Relaxed structures from a DFT study of these cases:
- an O vacancy with 2 N in place of 2 O beside it near the interface of amorphous SiO2 on amorphous InGaZnO4 (model 2)
- an O vacancy near the interface of amorphous SiO2 on amorphous InGaZnO4 (model 2)

They can include metastable forms and reference structures, such as a clean host or a free molecule. Learned potentials proposed many of the starting structures, and made any amorphous part.

A periodic cell (Ga20In20N2O147Si35Zn20, charge +4), relaxed in r2SCAN:
244
Lattice="11 0 0 0 11 0 0 0 26.7144" pbc="T T T"
O 4.631 3.12 0.068
O 1.154 6.882 0.123
O 3.64 8.947 0.121
Zn 8.833 1.319 0.182
O 6.829 1.382 0.329
In 10.692 9.033 0.27
Zn 10.807 3.41 0.631
O 7.159 3.868 0.609
O 6.59 6.837 0.704
O 6.585 9.478 0.702
Ga 2.617 10.304 0.86
O 9.466 10.634 0.929
Zn 2.727 7.54 1.127
Zn 5.704 0.143 1.235
Zn 0.085 6.019 1.635
O 3.839 0.352 1.683
Zn 2.867 2.1 1.665
O 3.794 6.147 1.715
O 1.374 9.151 1.678
O 9.506 2.439 1.818
O 9.152 5.502 1.838
O 0.986 4.245 2.008
O 9.633 8.094 1.977
In 8.112 9.628 2.233
Zn 10.324 0.679 2.371
In 5.582 6.725 2.517
O 1.186 1.235 2.602
In 8.148 3.722 2.768
O 3.485 3.195 3.055
Ga 8.63 6.83 3.067
In 2.796 5.146 3.195
O 1.137 6.752 3.301
O 7.143 8.028 3.272
O 3.493 8.773 3.331
O 6.277 10.732 3.252
O 6.947 5.359 3.436
Ga 1.614 8.563 3.426
O 6.763 2.433 3.684
In 0.538 2.971 3.698
O 8.964 10.958 3.654
Ga 4.591 10.179 3.799
Zn 4.875 2.491 4.146
Zn 1.935 0.541 4.319
O 9.865 3.984 4.344
O 4.589 6.333 4.407
Ga 7.407 0.916 4.496
O 3.834 0.656 4.66
O 1.023 9.774 4.678
O 9.297 6.844 4.79
O 1.75 4.388 4.954
Ga 6.072 5.287 5.137
In 0.092 5.803 5.08
Zn 6.992 8.626 5.129
O 0.622 1.556 5.34
Zn 9.915 10.828 5.444
O 5.097 9.303 5.478
Ga 4.124 7.713 5.616
O 4.771 3.897 5.668
N 2.285 7.135 5.714
O 8.769 1.394 5.756
O 7.511 4.469 6.097
O 6.744 6.889 6.054
O 8.227 9.687 6.099
O 6.25 1.123 6.222
N 1.204 7.471 6.2
Ga 2.997 3.94 6.315
In 9.353 3.265 6.395
Ga 8.491 6.191 6.427
Ga 1.191 9.412 6.544
In 4.477 0.16 6.708
O 10.08 5.207 6.859
O 2.81 2.183 6.99
Zn 6.33 3.137 7.063
Ga 0.992 1.54 7.226
O 0.041 10.707 7.185
O 4.349 6.955 7.284
O 2.823 9.892 7.271
Zn 7.858 0.732 7.429
O 2.323 4.878 7.814
Ga 8.109 9.011 7.801
O 10.915 2.878 7.878
O 8.799 7.32 7.949
Zn 6.13 6.899 8.013
O 8.026 2.597 8.079
Zn 0.387 4.728 8.383
O 5.215 3.559 8.53
Ga 3.262 6.261 8.539
Zn 3.647 2.455 8.733
O 6.463 8.7 8.665
O 4.495 0.566 8.827
O 8.564 10.509 8.764
O 7.141 5.547 8.968
O 1.411 0.967 9.111
Zn 10.435 10.655 9.217
In 2.807 10.326 9.32
O 10.776 6.328 9.366
Ga 8.842 6.104 9.568
Ga 8.571 2.8 9.783
O 2.535 7.507 9.763
Ga 5.791 4.639 9.869
O 4.493 5.981 9.883
O 0.789 9.46 10.23
O 9.803 1.451 10.277
Ga 0.748 7.544 10.268
Ga 0.581 2.033 10.396
O 9.242 4.393 10.376
O 3.746 2.734 10.629
In 7.071 8.732 10.618
O 1.066 3.803 10.688
In 5.143 1.18 10.958
O 7.245 2.094 10.957
O 8.227 6.968 11.179
Ga 3.818 7.062 11.293
O 8.997 9.507 11.3
O 3.562 10.659 11.283
O 6.345 10.488 11.529
Ga 2.737 3.9 11.566
In 8.362 0.424 11.673
O 5.993 4.561 11.68
Zn 10.617 4.737 11.747
O 5.531 7.768 11.893
O 0.858 1.177 11.999
O 0.193 6.783 11.977
In 1.648 10.245 12.128
O 2.965 5.681 12.209
O 2.942 8.388 12.455
In 9.601 8.075 12.622
Zn 6.85 3.11 12.697
In 6.85 6.083 12.744
In 4.752 9.56 12.838
O 5.432 1.866 13.04
O 2.596 3.375 13.304
Zn 1.578 7.229 13.309
O 10.478 3.746 13.489
O 0.365 9.005 13.535
O 8.907 0.64 13.604
O 7.926 4.358 13.688
In 0.972 2.114 13.833
O 8.337 7.013 13.926
O 1.926 10.957 14.112
In 3.355 5.009 14.273
O 5.201 6.09 14.282
O 5.378 10.612 14.415
Si 5.272 1.212 14.541
Si 9.264 4.007 14.582
O 8.773 9.247 14.738
Si 0.876 9.967 14.827
Si 9.113 10.829 14.965
O 2.057 6.528 15.074
O 3.853 1.638 15.182
Si 8.112 7.881 15.303
O 8.938 2.683 15.448
O 10.682 10.878 15.387
O 6.395 1.948 15.477
O 6.531 8.02 15.526
O 3.989 8.143 15.516
Si 5.229 7.101 15.585
O 1.415 2.692 15.693
O 9.72 5.109 15.701
O 1.479 8.981 15.93
Si 2.511 7.758 16.102
O 8.259 0.307 16.23
Si 2.921 2.493 16.157
O 3.691 4.028 16.186
Si 7.806 1.855 16.272
O 8.78 7.284 16.619
O 5.078 6.154 16.877
Si 9.28 5.805 17.116
Si 4.541 4.734 17.442
O 2.946 1.917 17.634
O 2.627 7.433 17.653
O 7.802 2.341 17.804
O 8.09 4.975 17.824
O 5.761 3.821 17.867
O 10.425 6.069 18.212
Si 7.268 3.722 18.448
O 0.595 0.736 18.455
O 3.53 4.868 18.661
Si 1.869 1.722 18.814
Si 2.548 7.85 19.231
O 1.284 3.147 19.287
O 9.779 9.705 19.339
O 2.931 9.397 19.465
Si 10.761 10.983 19.64
O 1.069 7.458 19.714
Si 10.792 6.479 19.752
O 2.801 1.032 19.945
O 7.273 3.685 20.058
O 3.581 6.992 20.118
Si 3.729 5.393 20.193
O 9.833 1.056 20.451
O 9.653 7.355 20.512
Si 2.502 10.556 20.522
O 0.074 5.103 20.574
Si 1.193 3.933 20.695
O 5.196 5.101 20.72
Si 9.24 8.91 20.689
O 0.907 10.448 20.671
O 2.602 4.649 21.069
O 7.656 8.946 21.084
Si 6.464 4.33 21.317
O 0.928 2.788 21.813
Si 9.337 0.503 21.898
O 9.783 9.893 21.932
O 3.186 10.458 21.958
O 7.722 0.433 22.065
O 7.392 5.413 22.057
O 5.907 3.206 22.347
Si 7.211 9.896 22.344
O 5.622 9.763 22.452
O 9.995 1.443 23.037
Si 4.356 10.557 23.032
Si 0.424 2.19 23.205
O 4.831 1.041 23.438
O 9.518 4.79 23.417
Si 8.201 5.756 23.399
O 8.868 7.249 23.415
Si 5.287 2.565 23.672
O 7.828 9.56 23.832
O 1.341 1.138 24.072
O 3.916 3.296 24.24
O 0.481 3.414 24.267
O 0.762 5.973 24.383
Si 8.874 8.491 24.445
O 3.782 9.821 24.367
Si 10.672 4.772 24.511
O 7.333 5.521 24.722
O 6.374 2.716 24.884
O 3.007 7.281 24.954
O 10.301 8.972 24.999
O 5.539 8.109 25.308
Si 3.983 8.534 25.281
Si 1.891 6.238 25.488
Si 1.11 1.225 25.675
Si 3.379 3.436 25.745
O 8.159 7.972 25.876
O 2.627 4.847 25.951
O 10.108 4.779 26.062
O 10.69 1.792 26.214
O 2.317 2.255 26.317
O 1.368 10.78 26.36
Si 6.245 2.818 26.497
Si 6.65 8.162 26.47
In 8.14 5.55 26.576

A periodic cell (Ga20In20N2O147Si35Zn20, charge +6), relaxed in r2SCAN:
244
Lattice="11 0 0 0 11 0 0 0 26.7144" pbc="T T T"
O 4.617 3.022 0.091
O 1.129 6.882 0.058
Zn 8.892 1.192 0.18
O 3.663 8.859 0.15
In 10.778 8.937 0.203
O 6.886 1.339 0.367
Zn 10.823 3.414 0.439
O 7.132 3.839 0.582
O 6.567 6.782 0.633
O 6.65 9.433 0.656
Ga 2.662 10.218 0.902
O 9.554 10.519 0.932
Zn 2.679 7.446 1.116
Zn 5.788 0.078 1.296
Zn 3.034 2.034 1.546
Zn 0.022 6.083 1.608
O 3.748 6.071 1.73
O 3.885 0.203 1.825
O 9.598 2.412 1.838
O 9.098 5.417 1.817
O 1.471 9.049 1.772
O 0.971 4.318 1.882
O 9.777 7.955 1.959
In 8.15 9.517 2.187
Zn 10.435 0.457 2.4
In 5.608 6.578 2.436
O 1.219 1.249 2.596
In 8.052 3.657 2.632
O 3.43 3 3.146
Ga 8.677 6.748 3.06
In 2.755 5.042 3.191
O 7.19 7.911 3.199
O 6.298 10.627 3.225
In 0.21 2.938 3.272
O 6.86 5.23 3.425
O 1.132 6.689 3.429
O 6.839 2.314 3.623
Ga 1.393 8.534 3.563
O 8.963 10.862 3.594
Ga 4.585 10.272 3.862
O 3.209 8.884 4.03
Zn 2.417 1.589 4.271
Zn 5.05 2.528 4.257
O 4.558 6.393 4.339
O 9.866 3.913 4.372
Ga 7.511 0.853 4.519
O 4.074 0.781 4.777
O 9.289 6.756 4.788
O 0.489 9.46 4.836
O 1.819 4.417 4.981
In 0.063 5.64 5.035
Zn 7.028 8.534 5.047
Ga 6.059 5.302 5.146
Ga 4.142 7.861 5.412
Zn 9.834 10.513 5.445
O 1.06 1.146 5.496
O 5.256 9.361 5.468
O 4.772 3.975 5.616
O 8.961 1.306 5.721
O 7.535 4.439 6.069
O 6.696 6.855 6.071
O 8.198 9.607 6.063
O 6.408 1.149 6.224
Ga 1.379 10.377 6.158
In 9.354 3.237 6.434
Ga 3.046 4.07 6.415
Ga 8.463 6.151 6.475
N 0.826 7.431 6.645
In 4.708 0.097 6.802
O 10.099 5.219 6.853
O 2.838 2.351 7.025
Zn 6.375 3.188 7.138
O 4.081 7.17 7.078
O 2.871 10.027 7.158
Zn 7.992 0.748 7.438
Ga 1.064 1.651 7.391
O 0.071 10.841 7.411
N 0.572 8.005 7.543
O 2.237 5.079 7.776
Ga 8.035 8.976 7.78
O 10.913 2.949 7.876
O 8.799 7.327 7.928
Zn 5.942 6.942 7.997
O 8.045 2.602 8.098
O 5.095 3.707 8.409
Zn 0.367 4.753 8.519
Ga 3.176 6.455 8.483
O 6.382 8.715 8.626
O 8.493 10.458 8.748
Zn 3.653 2.421 8.785
O 4.545 0.55 8.856
O 7.115 5.569 8.864
O 1.671 1.192 9.177
In 2.766 10.341 9.306
Zn 10.338 10.573 9.302
O 10.745 6.385 9.431
Ga 8.785 6.137 9.57
O 4.567 6.222 9.687
Ga 8.585 2.808 9.822
Ga 5.725 4.719 9.796
O 2.512 7.64 9.767
O 9.831 1.442 10.247
O 9.251 4.426 10.337
Ga 0.723 7.626 10.32
O 0.796 9.553 10.282
Ga 0.592 2.061 10.422
O 3.884 2.852 10.639
O 1.065 3.857 10.627
In 7.058 8.814 10.587
In 5.133 1.179 11.019
O 7.274 2.112 10.99
O 8.189 7.042 11.138
Ga 3.825 7.135 11.26
O 9.022 9.573 11.257
O 3.563 10.674 11.283
Ga 2.738 3.927 11.538
O 5.986 4.657 11.586
O 6.376 10.524 11.591
Zn 10.623 4.812 11.733
In 8.381 0.471 11.774
O 5.523 7.825 11.869
O 0.901 1.243 12.007
O 0.192 6.851 12.004
O 3.032 5.704 12.111
In 1.665 10.312 12.2
O 2.931 8.423 12.473
In 9.589 8.159 12.633
Zn 6.771 3.2 12.658
In 6.829 6.146 12.722
In 4.748 9.561 12.888
O 5.402 1.924 13.041
O 2.499 3.451 13.273
O 10.415 3.804 13.439
Zn 1.554 7.308 13.36
O 9.211 0.626 13.608
O 7.865 4.418 13.645
O 0.355 9.041 13.585
In 0.88 2.179 13.846
O 8.357 7.028 13.893
O 1.8 0.053 14.18
In 3.337 5.033 14.25
O 5.192 6.089 14.254
O 5.334 10.676 14.423
Si 5.209 1.275 14.547
Si 9.201 4.055 14.539
O 8.701 9.281 14.664
Si 0.846 9.981 14.912
Si 9.14 10.822 15.002
O 3.771 1.696 15.133
O 2.061 6.542 15.071
O 8.868 2.697 15.347
Si 8.115 7.892 15.275
O 6.318 2.02 15.482
O 6.535 7.999 15.495
O 4.011 8.137 15.506
Si 5.236 7.08 15.576
O 10.631 10.74 15.618
O 1.347 2.759 15.696
O 9.664 5.117 15.683
O 1.545 8.994 15.947
O 8.164 0.34 16.15
Si 2.853 2.528 16.15
Si 2.542 7.753 16.116
Si 7.755 1.897 16.223
O 3.644 4.049 16.179
O 8.81 7.325 16.587
O 5.076 6.134 16.862
Si 9.247 5.825 17.1
Si 4.513 4.727 17.437
O 2.893 1.903 17.607
O 7.819 2.386 17.749
O 2.654 7.407 17.66
O 8.022 5.03 17.794
O 5.726 3.801 17.856
O 10.391 6.042 18.206
Si 7.245 3.742 18.41
O 0.566 0.708 18.466
O 3.507 4.858 18.661
Si 1.845 1.691 18.81
Si 2.538 7.818 19.239
O 1.26 3.11 19.299
O 9.754 9.681 19.355
O 2.914 9.365 19.478
Si 10.772 6.449 19.742
O 1.049 7.427 19.692
Si 10.739 10.957 19.652
O 2.789 0.999 19.933
O 7.265 3.669 20.02
O 3.556 6.961 20.147
Si 3.704 5.362 20.199
O 9.811 1.02 20.482
O 9.636 7.32 20.514
Si 2.482 10.528 20.521
O 0.056 5.077 20.573
Si 1.171 3.905 20.696
O 5.166 5.052 20.73
Si 9.218 8.871 20.691
O 0.886 10.428 20.687
O 2.583 4.611 21.078
O 7.633 8.907 21.097
Si 6.461 4.303 21.279
O 0.905 2.771 21.838
Si 9.322 0.451 21.92
O 7.397 5.402 21.992
O 9.759 9.839 21.955
O 3.16 10.431 21.968
O 7.707 0.39 22.113
O 5.954 3.18 22.348
Si 7.189 9.85 22.356
O 5.6 9.722 22.493
Si 4.33 10.529 23.034
O 9.996 1.371 23.075
Si 0.416 2.134 23.209
O 9.527 4.734 23.348
Si 8.211 5.711 23.328
O 4.801 1.019 23.434
O 8.909 7.188 23.4
Si 5.303 2.527 23.642
O 7.806 9.486 23.848
O 1.354 1.084 24.081
O 3.95 3.29 24.238
O 0.46 3.349 24.304
O 0.793 5.919 24.321
Si 10.678 4.74 24.436
Si 8.895 8.44 24.406
O 3.76 9.815 24.402
O 7.327 5.452 24.643
O 6.371 2.637 24.889
O 3.03 7.241 24.948
O 10.316 8.949 24.961
O 5.552 8.096 25.271
Si 3.993 8.505 25.273
Si 1.901 6.198 25.436
Si 1.135 1.142 25.674
Si 3.383 3.399 25.72
O 8.196 7.886 25.856
O 2.618 4.805 25.953
O 10.098 4.8 25.996
O 10.713 1.699 26.23
O 2.336 2.196 26.314
Si 6.674 8.122 26.413
O 1.407 10.712 26.412
Si 6.253 2.74 26.485
In 8.123 5.519 26.486

A periodic cell (Ga20In20N2O147Si35Zn20, charge +6), relaxed in r2SCAN:
244
Lattice="11 0 0 0 11 0 0 0 26.7144" pbc="T T T"
O 1.147 6.865 0.022
O 4.612 2.978 0.091
O 3.706 8.836 0.146
In 10.789 8.943 0.215
Zn 10.794 3.447 0.293
Zn 9.008 1.136 0.395
O 6.922 1.375 0.43
O 7.043 3.913 0.532
O 6.55 6.833 0.64
O 6.727 9.489 0.649
Ga 2.693 10.196 0.876
Zn 2.703 7.407 1.069
O 9.738 10.521 1.177
Zn 5.825 0.101 1.327
Zn 3.16 2.029 1.536
Zn 10.995 6.057 1.559
O 9.466 2.573 1.679
O 3.751 6.042 1.741
O 1.496 9.031 1.736
O 3.902 0.18 1.821
O 0.941 4.266 1.834
O 9.071 5.434 1.774
O 9.786 7.944 1.96
In 8.176 9.533 2.233
In 5.594 6.617 2.442
In 7.919 3.678 2.523
O 1.21 1.155 2.721
Zn 10.757 10.859 2.912
In 0.024 2.795 3.05
In 2.688 4.97 3.118
Ga 8.67 6.735 3.056
O 3.423 2.975 3.165
O 7.198 7.932 3.211
O 6.284 10.642 3.249
O 1.128 6.64 3.348
O 6.911 5.288 3.405
Ga 1.474 8.45 3.514
O 6.818 2.33 3.634
Ga 4.555 10.282 3.849
O 8.939 10.788 3.754
O 3.268 8.81 3.962
Zn 2.345 1.626 4.314
Zn 5.032 2.512 4.33
O 9.985 3.841 4.393
O 4.645 6.413 4.351
O 0.569 9.671 4.524
Ga 7.495 0.883 4.564
O 4.008 0.776 4.775
O 9.345 6.753 4.764
O 1.965 4.562 5.05
In 0.097 5.572 4.985
Zn 6.984 8.563 5.04
Ga 6.137 5.345 5.135
Ga 4.161 7.848 5.409
O 5.206 9.385 5.48
O 4.877 4.016 5.642
O 1.071 1.18 5.686
Zn 9.671 10.464 5.657
O 8.91 1.338 5.787
O 7.611 4.493 6.058
O 6.751 6.889 6.079
O 6.336 1.227 6.229
O 7.969 9.685 6.159
Ga 1.275 10.372 6.152
In 9.389 3.255 6.443
Ga 3.179 4.238 6.447
Ga 8.537 6.212 6.471
N 0.918 7.424 6.467
In 4.668 0.093 6.777
O 10.152 5.246 6.843
O 2.992 2.486 7.037
Zn 6.412 3.28 7.125
O 4.11 7.129 7.07
O 2.802 10.041 7.126
O 10.811 10.274 7.23
Ga 1.27 1.906 7.383
Zn 7.884 0.806 7.491
N 0.804 7.894 7.451
O 10.952 2.998 7.91
O 2.301 5.102 7.865
O 8.824 7.387 7.938
Ga 8.006 9.02 7.862
Zn 5.983 6.964 7.973
O 8.049 2.665 8.113
O 5.158 3.815 8.432
Zn 0.396 4.816 8.511
Ga 3.218 6.507 8.534
O 6.36 8.711 8.7
O 4.511 0.543 8.832
Zn 3.843 2.462 8.768
O 8.447 10.534 8.803
O 7.153 5.618 8.868
O 1.446 1.022 9.038
Zn 10.364 10.592 9.164
In 2.753 10.304 9.281
O 10.752 6.413 9.424
Ga 8.81 6.171 9.582
O 4.606 6.287 9.736
Ga 8.562 2.839 9.848
Ga 5.786 4.805 9.829
O 2.534 7.696 9.795
O 9.8 1.465 10.244
Ga 0.722 7.65 10.314
O 0.76 9.556 10.264
Ga 0.563 2.053 10.362
O 9.242 4.451 10.358
O 3.82 2.771 10.633
O 1.062 3.842 10.602
In 7.022 8.781 10.656
O 7.248 2.107 10.995
In 5.106 1.149 11.061
O 8.179 7.014 11.173
Ga 3.829 7.147 11.306
O 8.98 9.535 11.275
O 3.542 10.641 11.258
Ga 2.726 3.912 11.521
O 5.974 4.648 11.614
O 6.348 10.516 11.627
In 8.386 0.453 11.724
Zn 10.627 4.803 11.732
O 0.934 1.254 11.948
O 0.194 6.847 11.995
O 5.522 7.812 11.956
O 3.024 5.69 12.102
In 1.641 10.306 12.169
O 2.924 8.421 12.505
In 9.579 8.137 12.641
Zn 6.773 3.175 12.669
In 6.834 6.121 12.767
In 4.728 9.554 12.942
O 5.375 1.929 13.059
O 2.506 3.437 13.258
O 10.422 3.798 13.439
Zn 1.532 7.304 13.364
O 9.191 0.613 13.581
O 0.345 9.04 13.572
O 7.868 4.392 13.659
In 0.886 2.168 13.812
O 8.37 7.002 13.921
O 1.782 0.062 14.146
In 3.323 5.022 14.244
O 5.189 6.056 14.279
Si 9.212 4.04 14.546
O 5.328 10.683 14.458
Si 5.2 1.282 14.568
O 8.693 9.27 14.666
Si 0.837 9.986 14.892
Si 9.127 10.819 14.981
O 2.053 6.54 15.067
O 3.761 1.694 15.155
Si 8.118 7.883 15.289
O 8.884 2.681 15.353
O 6.32 2.034 15.483
O 6.535 7.977 15.503
O 4.014 8.125 15.497
Si 5.234 7.061 15.589
O 10.621 10.742 15.597
O 1.333 2.757 15.67
O 9.667 5.106 15.691
O 1.557 9.008 15.92
O 8.153 0.333 16.134
Si 2.538 7.756 16.103
Si 7.757 1.892 16.222
Si 2.83 2.533 16.152
O 3.624 4.053 16.182
O 8.815 7.32 16.602
O 5.064 6.133 16.885
Si 9.244 5.815 17.106
Si 4.499 4.719 17.442
O 2.862 1.918 17.613
O 2.64 7.41 17.648
O 7.814 2.379 17.749
O 8.009 5.023 17.786
O 5.714 3.79 17.854
O 10.383 6.025 18.216
Si 7.234 3.735 18.405
O 0.544 0.716 18.469
O 3.494 4.847 18.667
Si 1.823 1.697 18.82
Si 2.529 7.819 19.228
O 1.238 3.113 19.319
O 9.731 9.689 19.356
O 2.906 9.366 19.463
Si 10.765 6.452 19.745
O 1.04 7.431 19.683
Si 10.723 10.959 19.654
O 2.769 0.998 19.936
O 7.255 3.669 20.016
O 3.547 6.962 20.135
Si 3.694 5.362 20.2
O 9.806 1.024 20.493
O 9.629 7.326 20.515
Si 2.468 10.522 20.513
O 0.051 5.089 20.589
Si 1.161 3.914 20.712
O 5.156 5.052 20.732
Si 9.208 8.875 20.694
O 0.873 10.415 20.677
O 2.575 4.617 21.087
O 7.624 8.905 21.103
Si 6.46 4.314 21.274
Si 9.316 0.453 21.929
O 0.893 2.792 21.863
O 7.397 5.429 21.964
O 9.751 9.839 21.96
O 3.146 10.41 21.959
O 7.699 0.391 22.115
O 5.97 3.194 22.355
Si 7.18 9.852 22.358
O 5.592 9.716 22.488
Si 4.318 10.522 23.021
O 9.992 1.367 23.086
Si 0.402 2.142 23.228
O 9.547 4.77 23.284
Si 8.22 5.732 23.296
O 4.786 1.019 23.395
O 8.924 7.208 23.399
Si 5.307 2.515 23.63
O 7.797 9.493 23.852
O 1.365 1.105 24.081
O 3.961 3.283 24.235
O 0.419 3.359 24.326
O 0.844 5.92 24.264
Si 10.685 4.785 24.385
Si 8.898 8.46 24.406
O 3.756 9.811 24.396
O 7.338 5.448 24.606
O 6.367 2.585 24.885
O 3.082 7.219 24.943
O 10.302 8.996 24.979
O 5.593 8.145 25.259
Si 4.023 8.503 25.261
Si 1.93 6.186 25.407
Si 1.16 1.119 25.678
Si 3.385 3.376 25.714
O 2.626 4.786 25.939
O 10.095 4.893 25.938
O 8.207 7.884 25.854
O 10.748 1.666 26.245
O 2.354 2.174 26.32
Si 6.696 8.167 26.421
O 1.453 10.677 26.374
Si 6.26 2.722 26.476
In 8.105 5.562 26.458

A periodic cell (Ga20In20N2O147Si35Zn20, charge +5, net moment 1 μB), relaxed in r2SCAN:
244
Lattice="11 0 0 0 11 0 0 0 26.7144" pbc="T T T"
O 1.152 6.859 0.013
O 4.631 2.992 0.087
O 3.697 8.827 0.134
In 10.783 8.941 0.212
Zn 10.797 3.445 0.308
Zn 9.007 1.149 0.397
O 6.927 1.372 0.422
O 7.067 3.906 0.544
O 6.553 6.834 0.641
O 6.718 9.494 0.647
Ga 2.694 10.187 0.88
Zn 2.695 7.406 1.084
O 9.742 10.529 1.158
Zn 5.824 0.118 1.337
Zn 3.014 1.969 1.591
Zn 0.006 6.054 1.566
O 9.482 2.575 1.68
O 3.759 6.045 1.738
O 1.489 9.023 1.729
O 3.906 0.156 1.841
O 0.944 4.255 1.828
O 9.081 5.451 1.771
O 9.775 7.962 1.958
In 8.177 9.553 2.232
In 5.59 6.639 2.453
In 7.957 3.697 2.558
O 1.259 1.156 2.687
Zn 10.774 10.868 2.886
In 0.034 2.786 3.07
In 2.691 4.963 3.108
Ga 8.664 6.754 3.054
O 3.431 2.976 3.163
O 7.195 7.953 3.21
O 1.117 6.637 3.334
O 6.296 10.666 3.262
O 6.921 5.313 3.412
Ga 1.463 8.45 3.514
O 6.833 2.353 3.648
O 8.955 10.812 3.74
Ga 4.544 10.295 3.83
O 3.249 8.815 3.973
Zn 2.352 1.661 4.345
Zn 5.035 2.522 4.301
O 9.926 3.849 4.364
O 4.638 6.415 4.366
O 0.554 9.681 4.514
Ga 7.498 0.889 4.557
O 4.012 0.786 4.781
O 9.343 6.771 4.765
O 1.948 4.55 5.043
In 0.08 5.565 4.956
Zn 6.973 8.579 5.04
Ga 6.132 5.353 5.139
Ga 4.144 7.859 5.411
O 5.201 9.392 5.471
O 4.877 4.013 5.65
Zn 9.681 10.461 5.631
O 1.058 1.188 5.683
O 8.914 1.335 5.792
O 7.603 4.504 6.072
O 6.755 6.901 6.082
Ga 1.284 10.374 6.136
O 6.344 1.234 6.243
O 7.983 9.685 6.163
In 9.375 3.258 6.435
Ga 3.168 4.237 6.433
Ga 8.538 6.221 6.465
N 0.908 7.423 6.475
In 4.675 0.094 6.772
O 10.154 5.247 6.829
O 2.972 2.491 7.046
Zn 6.397 3.253 7.104
O 4.114 7.154 7.088
O 2.805 10.048 7.127
O 10.819 10.27 7.217
Ga 1.251 1.905 7.384
Zn 7.896 0.799 7.489
N 0.793 7.891 7.46
O 10.938 3 7.924
O 2.302 5.105 7.862
O 8.832 7.383 7.947
Ga 8.022 9.022 7.864
Zn 5.983 6.974 7.964
O 8.045 2.664 8.111
O 5.176 3.8 8.445
Zn 0.394 4.83 8.472
Ga 3.218 6.508 8.534
O 6.372 8.717 8.701
O 4.514 0.558 8.84
Zn 3.836 2.475 8.764
O 8.465 10.533 8.814
O 7.144 5.637 8.884
O 1.419 1.011 9.043
Zn 10.39 10.599 9.136
In 2.759 10.31 9.274
O 10.747 6.394 9.441
Ga 8.805 6.17 9.586
O 4.595 6.276 9.749
Ga 8.556 2.843 9.84
Ga 5.785 4.805 9.832
O 2.524 7.68 9.809
O 9.791 1.476 10.257
Ga 0.714 7.644 10.315
O 0.751 9.547 10.273
Ga 0.555 2.058 10.365
O 9.215 4.453 10.38
O 3.807 2.775 10.635
O 1.056 3.841 10.623
In 7.026 8.777 10.655
In 5.113 1.157 11.034
O 7.24 2.108 10.99
O 8.181 7.009 11.188
Ga 3.823 7.148 11.306
O 8.972 9.527 11.296
O 3.542 10.649 11.264
Ga 2.722 3.915 11.527
O 5.963 4.648 11.624
O 6.347 10.518 11.617
In 8.389 0.452 11.707
Zn 10.621 4.805 11.725
O 0.922 1.251 11.952
O 0.189 6.839 12.005
O 5.52 7.812 11.957
O 3.021 5.694 12.12
In 1.637 10.302 12.16
O 2.924 8.424 12.511
In 9.575 8.125 12.647
Zn 6.776 3.173 12.659
In 6.832 6.122 12.764
In 4.73 9.574 12.914
O 5.38 1.923 13.055
O 2.514 3.437 13.269
O 10.421 3.796 13.445
Zn 1.536 7.301 13.359
O 9.16 0.614 13.583
O 0.341 9.034 13.58
O 7.864 4.388 13.667
In 0.89 2.17 13.807
O 8.358 7 13.937
O 1.786 0.056 14.143
In 3.33 5.032 14.24
O 5.193 6.066 14.293
Si 9.21 4.036 14.547
O 5.33 10.676 14.456
Si 5.206 1.276 14.56
O 8.695 9.266 14.684
Si 0.837 9.986 14.888
Si 9.122 10.819 14.98
O 2.053 6.544 15.072
O 3.768 1.689 15.153
Si 8.115 7.882 15.302
O 8.885 2.682 15.365
O 6.32 2.026 15.487
O 6.536 7.982 15.538
O 4.011 8.131 15.52
Si 5.232 7.069 15.603
O 10.622 10.752 15.587
O 1.335 2.746 15.673
O 9.667 5.103 15.695
O 1.551 9.013 15.93
O 8.159 0.331 16.146
Si 2.835 2.53 16.144
Si 2.532 7.759 16.108
Si 7.757 1.888 16.225
O 3.628 4.051 16.18
O 8.819 7.316 16.614
O 5.06 6.135 16.896
Si 9.248 5.81 17.108
Si 4.498 4.716 17.441
O 2.872 1.918 17.608
O 2.626 7.407 17.654
O 7.81 2.375 17.754
O 8.018 5.018 17.799
O 5.716 3.792 17.856
O 10.393 6.019 18.215
Si 7.235 3.732 18.412
O 0.554 0.709 18.459
O 3.493 4.838 18.667
Si 1.83 1.693 18.81
Si 2.53 7.812 19.233
O 1.242 3.108 19.31
O 9.745 9.679 19.345
O 2.911 9.358 19.47
Si 10.731 10.954 19.645
Si 10.768 6.442 19.747
O 1.045 7.421 19.7
O 2.778 0.994 19.924
O 7.254 3.663 20.022
O 3.553 6.953 20.133
Si 3.695 5.353 20.2
O 9.809 1.018 20.476
O 9.629 7.319 20.508
Si 2.476 10.523 20.513
O 0.049 5.075 20.585
Si 1.161 3.902 20.709
O 5.155 5.041 20.733
Si 9.213 8.87 20.686
O 0.88 10.417 20.671
O 2.572 4.611 21.084
O 7.628 8.905 21.086
Si 6.459 4.305 21.284
O 0.898 2.771 21.848
Si 9.32 0.45 21.916
O 9.758 9.838 21.945
O 7.393 5.424 21.97
O 3.154 10.424 21.957
O 7.703 0.389 22.091
Si 7.183 9.851 22.345
O 5.967 3.184 22.359
O 5.594 9.714 22.465
Si 4.327 10.518 23.022
O 9.995 1.363 23.07
Si 0.407 2.135 23.224
O 9.553 4.78 23.275
Si 8.22 5.733 23.302
O 4.808 1.008 23.405
O 8.91 7.216 23.388
Si 5.315 2.511 23.647
O 7.8 9.5 23.836
O 1.369 1.1 24.074
O 3.963 3.267 24.241
O 0.421 3.358 24.303
O 0.85 5.912 24.261
Si 10.686 4.782 24.384
Si 8.892 8.461 24.405
O 3.76 9.794 24.381
O 7.345 5.449 24.613
O 6.383 2.592 24.888
O 3.088 7.206 24.925
O 10.301 8.992 24.967
O 5.595 8.142 25.256
Si 4.022 8.49 25.259
Si 1.937 6.177 25.407
Si 1.167 1.117 25.676
Si 3.402 3.369 25.732
O 8.201 7.894 25.847
O 2.632 4.778 25.934
O 10.091 4.88 25.929
O 10.754 1.671 26.23
O 2.362 2.166 26.318
Si 6.692 8.169 26.427
O 1.462 10.674 26.364
Si 6.268 2.729 26.486
In 8.107 5.561 26.472
